Q: What does PBE give for Co2CTe (space group Pmn2_1)?
A: The density of electronic states g(E) within roughly 0.2 eV on either side of the Fermi level is 0.643 states/eV per atom.

Task: estimate the PET-OMat-S (machine-learned potential) result for Ta2O5 (space group Pmm2) (+1% biaxial strain in the (001) plane).
Answer: strain-induced change in total energy 2.831 meV/atom and average of the two in-plane principal stresses (tension taken as positive) 3.768 GPa

Task: estimate the PBEsol result for a sheet of HfSTe (in-plane strain: -1%, biaxial) (remark: without LO-TO splitting).
Answer: top zone-centre optical mode 302 cm-1

Task: estimate the PBEsol result for PbCdSSe (space group R3m) ((10-10) in-plane biaxial strain of -1%).
Answer: unit-cell parameter c 19.71 Å, mass density 7.559 g/cm^3, mean NN distance 2.797 Å, minimum first-shell distance around S 2.715 Å, d_max from S to its first coordination shell 2.954 Å and ε_⊥ (normal to the (10-10) plane) 1.089 %

Q: What does r2SCAN give for ordered SnSe0.5Te1.5 (space group Pm) (in the Pt2SeTe3 lattice)?
A: The density of electronic states g(E) within roughly 0.2 eV on either side of the Fermi level is 0.414 states/eV per atom.

Task: estimate the r2SCAN result for MnLiF3 (space group R-3) ((11-20) in-plane biaxial strain of -1.5%).
Answer: volume 11 Å3/atom

Q: What does PBEsol give for zincblende InP ((001) in-plane biaxial strain of +2%)?
A: The strain-induced change in total energy is 5.014 meV/atom and the average of the two in-plane principal stresses (tension taken as positive) is 1.689 GPa.

Task: estimate the EAM (force field) result for Ti2Cu2Ag (space group R3m).
Answer: C44 32.09 GPa, Poisson's ratio (Voigt–Reuss–Hill average) 0.355, speed of sound (longitudinal, polycrystalline) 4.534 km/s, v_t (polycrystal) 2.149 km/s and Debye characteristic temperature from elastic data 287.8 K

Q: What does PBE give for a sheet of SbInSeTe2?
A: The theoretical E_g^dir is 0.667 eV.

Q: What does r²SCAN+rVV10 give for Pb4S2SeTe (space group Pm) (remark: doubtful)?
A: The m_h* (harmonic average over directions) is 0.293 m_e.

Task: estimate the PBEsol result for PbIn4Si (space group R3m).
Answer: unit-cell parameter c 28.78 Å, mass density 7.214 g/cm^3 and mean NN distance 2.921 Å

Q: What does MS2 give for RuSc (space group Pm-3m) (in the TiRu lattice)?
A: The density of electronic states g(E) within roughly 0.2 eV on either side of the Fermi level is 0.564 states/eV per atom and the mean Fermi speed is 7.463 10⁵ m/s.

Task: estimate the PBE result for Pb3Y (space group Pm-3m) (remark: doubtful).
Answer: density of electronic states g(E) within roughly 0.2 eV on either side of the Fermi level 0.621 states/eV per atom and mean Fermi speed 6.198 10⁵ m/s

Task: estimate the PBEsol result for Pt2Co3Re3 (space group P-6m2).
Answer: theoretical electronic band gap 0.0 eV

Q: What does PET-OMat-S (machine-learned potential) give for Zr2TiHfS8 (space group C222) ((100) in-plane biaxial strain of +1.5%)?
A: The strain-induced change in total energy is 1.994 meV/atom and the average of the two in-plane principal stresses (tension taken as positive) is 0.908 GPa.

Q: What does PBE give for SnAuAgMg (space group F-43m)?
A: The theoretical electronic band gap is 0.0 eV.